Computed values

* hydroxylated anatase TiO2(001), with 4.7 terminal OH per nm², O atom (in C6H15O3Ti; bonded to C and Ti, and to Ti of the surface) of the adsorbed product of the step O-H* + Ti(OEt)4 → O-Ti(OEt)3* + EtOH, coverage 0.78 per nm²: PBEsol ΔSCF on r2SCAN+rVV10 geometries (remark: not checked against measurements; the real surface's full reconstruction is left out; the product may have lower forms) core-level O 1s binding-energy shift (relative to O bonded to C and Ti in gaseous Ti(OEt)4) 0.39 eV